First-principles data

Zr-site Hf (Hf_{Zr}) (site 1 of 3) in monoclinic Zr₅Ga₂C₃ [C2/m] (1 in 15) was studied in r²SCAN, where its mean density of states in a window of roughly ±0.4 eV centred on EF equals 0.294 states/eV per atom.